CoMn4Ta5 (P4/mmm) | MACE-MPA-0 (machine-learned potential) | isotropic shear modulus μ (Hill approximation) 96.95 GPa | E_VRH 255.9 GPa | C11 404.2 GPa | C12 170.3 GPa | C13 162.6 GPa | C33 340.0 GPa
Ti5Pt4Al (P4/mmm) | r2SCAN-L (remark: doubtful: it includes the strain energy of another functional's geometry) | heat of formation -0.73 eV atom⁻¹